Calculated properties

crystal & space group & system & method & remark & heat of formation [eV atom⁻¹] \\
\hline
monoclinic In2AlBSb4 & Cm, no. 8 & - & BEEF-vdW & doubtful: it includes the strain energy of another functional's geometry & 0.18 \\
orthorhombic HfZr3SiC2 & Cmcm, no. 63 & - & HSE06 & - & -0.92 \\
monoclinic tin platinum oxide SnPtO4 & C2/m, no. 12 & 2D form, 1 layer & optB86b-vdW & doubtful: it includes the strain energy of another functional's geometry & -1.07 \\
tetragonal indium niobium vanadium oxide In2NbVO8 & I-4, no. 82 & - & r2SCAN & - & -2.38 \\
triclinic ordered FeSi4As1.5P2.5 & P1, no. 1 & - & SevenNet-l3i5 (machine-learned potential) & - & -0.23 \\
Mn2Al5Cd7 & C2 & - & PET-OMat-S (machine-learned potential) & - & 0.10 \\
monoclinic Be4SbAsN6 & Cm, no. 8 & - & PET-OMat-S (machine-learned potential) & - & -0.50 \\
tetragonal scandium rhodium silicide ScRh2Si & I4/mmm, no. 139 & - & r2SCAN+SOC & doubtful: it includes the strain energy of another functional's geometry & -1.01 \\
rhombohedral ZnGeS3 & R-3, no. 148 & - & PET-MAD-S 1.6+D3(BJ) (machine-learned potential) & - & -0.53 \\
monoclinic FrRbK2Br3Cl & Pm, no. 6 & - & r2SCAN & - & -2.09 \\
tetragonal Rh8Sn intermetallic & I4/mmm, no. 139 & - & PET-OMat-S (machine-learned potential) & - & -0.07 \\
monoclinic PbGeI4 & C2/m, no. 12 & - & BEEF-vdW & doubtful: it includes the strain energy of another functional's geometry & -0.69 \\
monoclinic barium lead zirconium oxide Ba2PbZr3O9 & C2, no. 5 & - & LAK & doubtful: it includes the strain energy of another functional's geometry & -3.37 \\
WCr & Imma & - & HSE06 & doubtful: it includes the strain energy of another functional's geometry & 0.55 \\
orthorhombic Ti3Pd3GeSi2 & Imm2, no. 44 & - & SevenNet-l3i5 (machine-learned potential) & - & -0.64 \\
orthorhombic Ba2SnPbRh2Ge4 & Amm2, no. 38 & - & revTPSS & doubtful: it includes the strain energy of another functional's geometry & -0.57 \\